Calculated properties

Q: What does optB88-vdW//rev-vdW-DF2 give for the fragmentation of surface-bound SiF3N(CH3)2 into surface-bound N(CH3)2 and SiF3 on the silicon-terminated (10-11) face of MoSi2 in its hexagonal form (remark: not checked against measurements)?
A: The reaction energy (each species adsorbed separately) is -0.37 eV.

Q: What does rev-vdW-DF2 give for ring-closed CH2CH2CH2CH2CH2CH2 adsorbed on the aluminum-terminated (100) face of RuAl (remark: this method missed its lab check)?
A: The adsorption energy (negative if bound) is -0.43 eV and the formation energy (against CH4(g) and H2(g)) is 3.39 eV.

Q: What does rev-vdW-DF2 give for CHC* on Mo(110) (1.12 nm² cell)?
A: The work function (6.2 per nm²) is 4.28 eV, the mean Bader charge per adsorbate (6.2 per nm²) is -1.21 e, the work function (7.1 per nm²) is 4.19 eV and the mean Bader charge per adsorbate (7.1 per nm²) is -1.19 e.

Q: What does r2SCAN give for an O atom (bonded to 1 In and 3 Zn; 2.61 Å from the defect) at an O vacancy holding two H (charge +2; as one H on metal and a hydroxyl; the missing O was bonded to 1 In and 3 Zn; nearest metals Zn at 1.9 Å, Zn at 2.2 Å, In at 2.3 Å, Zn at 2.8 Å and Zn at 3.1 Å) in amorphous In-Zn oxide (In:Zn = 1:5) (remark: such values missed their lab check; a learned potential made the glass; the sign means little, as η is near 1)?
A: The quadrupole coupling C_Q of ¹⁷O is -1.36 MHz and the field-gradient asymmetry η is 0.92.